DFT results

With r²SCAN, we obtain for ZrFeRhGa [F-43m, No. 216] (at a pressure of 6 GPa) a cell length a of 6.092 angstrom, a mass density of 9.391 g/cm3, a mean nearest-neighbour distance of 2.638 angstrom, a d_min(Fe–first shell) of 2.638 angstrom, a maximum first-shell bond length around iron of 2.638 angstrom and a volume strain εV of -2.879 %. Calculations on ordered Rb0.5Li0.5Br [Immm, No. 71] with PBEsol yield a frequency of the lowest Γ-point optical mode (negative values denote imaginary frequencies) of 21.57 cm⁻¹, a mean electronic dielectric constant ε∞ of 2.815 and a static refractive index n(0) averaged over directions of 1.678. With optPBE-vdW, we obtain for kesterite-type Cu2ZnGeTe4 a frequency of the lowest Γ-point optical mode (negative values denote imaginary frequencies) of 50.61 cm⁻¹. Calculations on CsMg4PAs2 [P4/mmm] with HSE06 yield a mean atomic volume of 26.4 Å³/atom.